Calculated properties

Compound & Space group & Case & Functional & Remark & Result \\
\hline
(2×2)-O_hcp/Ru(0001) at θ_O = 0.25 & - & C atom (bonded to H and 2 N; C-N 1.34 Å) of intact adsorbed 1,2,4-triazole, θ = 0.99 nm⁻² & RPBE ΔSCF on r²SCAN+rVV10 geometries & not checked against measurements & core-level C 1s binding-energy shift (relative to C bonded to H and 2 N in gaseous triazole, 1.32 and 1.36 Å from its heavy neighbours, after adding the adsorbate-free surface's work function) -1.48 eV \\
(101) surface of α-cristobalite SiO2 with a single-silanol density of 4.9 nm⁻² & - & C atom (in C3H10NOSi; bonded to 3 H and N; one of 2 alike) of the adsorbed product of the step O-SiMe2(NMe2)* + H2O → O-SiMe(NMe2)(OH)* + CH4 (earlier: SiMe2(NMe2)2 binds at O-H and loses NMe2 as HNMe2), θ = 0.61 nm⁻² & HSE06 ΔSCF on r²SCAN+rVV10 geometries & not checked against measurements; the product may have lower forms & ΔBE(C 1s) relative to C bonded to 3 H and 1 N in Me2Si(NMe2)2(g) 0.07 eV \\
clean Mo(110) surface & - & C atom (bonded to 3 H and Al, and to Mo of the surface) of intact adsorbed AlMe2(OiPr), θ = 0.89 nm⁻² & r²SCAN ΔSCF on r²SCAN+rVV10 geometries & not checked against measurements; at best metastable, as a reacted form is lower & C 1s CLS (reference: C bonded to 3 H and Al in gas-phase Al(CH3)2(OiPr), work function φ of the adsorbate-free surface added) -1.47 eV; initial-state part of the C 1s shift (relative to C bonded to 3 H and Al in gaseous AlMe2(OiPr), after adding the adsorbate-free surface's work function) 1.56 eV; final-state (screening) part of the C 1s shift (relative to C bonded to 3 H and Al in gaseous AlMe2(OiPr), after adding the adsorbate-free surface's work function) -3.03 eV \\
bare monoclinic HfO2(-111) & - & C atom (bonded to H, O and 2 C) of intact adsorbed iPrOH, coverage 0.76 per nm² & r²SCAN ΔSCF on r²SCAN+rVV10 geometries & not checked against measurements & core-level C 1s binding-energy shift (relative to C bonded to H, O and 2 C in gaseous iPrOH) -0.34 eV; initial-state part of the C 1s shift (relative to C bonded to H, O and 2 C in gaseous iPrOH) 0.97 eV; final-state (screening) part of the C 1s shift (relative to C bonded to H, O and 2 C in gaseous iPrOH) -1.31 eV \\
alpha-aluminium oxide & R-3c, rhombohedral & C on the Al site paired with N on the O site, charge 0, atom: C with 1 N at 1.29 Å and 2 O at 1.36 to 1.37 Å, part of the defect & r²SCAN ΔSCF & such values missed their lab check; less sure, as charge may have moved towards the hole & ΔEB(C 1s) relative to C_Al (q = +1) -2.21 eV; final-state relaxation contribution to the C 1s BE shift (reference: C on the Al sublattice at charge +1) -0.15 eV \\
dimerized Si(100) (2×1) fully covered by OH/H pairs, one per dimer, with the OH groups in line along one side of the row & - & C atom (in C5H2F6O2; bonded to O and 2 C, and to Si of the surface) of reacted hexafluoroacetylacetone (enol) (inserted into a surface Si-Si bond), θ = 0.85 nm⁻² & HSE06 ΔSCF on r²SCAN+rVV10 geometries & not checked against measurements; other products may be lower & C 1s binding energy shift relative to C bonded to O and 2 C in gas-phase Hhfac (heavy-atom neighbors at 1.31, 1.36 and 1.52 Å) -3.07 eV \\